Li4Sr4Bi3Sb in I4mm, No. 107 by DFT-PBEsol -> harmonic average of the effective mass of holes over crystal directions 0.184 m0
C13H10N4O5 in C2, +1.5% biaxial strain in the (010) plane by r2SCAN+D3(BJ) (remark: doubtful) -> harmonic average of the effective mass of holes over crystal directions 4.365 m0
Sc6MoO12 in R-3, No. 148 by MS1 (remark: doubtful) -> harmonic average of the effective mass of holes over crystal directions 1.131 m0
Mg2SiO4 in P-3m1 by DFT-r2SCAN -> harmonic average of the effective mass of holes over crystal directions 3.384 m0